Simulation summary

## C interstitial near the interface of SiO<sub>2</sub> on both c-plane faces of 4H-SiC (model no. 3), 3.6 Å into the 4H-SiC from interface 2, the C face, (000-1), of 4H-SiC against SiO2, bonded to 1 C + 3 Si at charge +2, bonded to 1 C + 3 Si at charge -2
HISS results
remark: one site in one model; includes a wider rearrangement of the stack; its depth differs with its charge; the same calculation in HSE06 missed its lab check
transition level above valence band of 4H-SiC (0/-1): 1.91 eV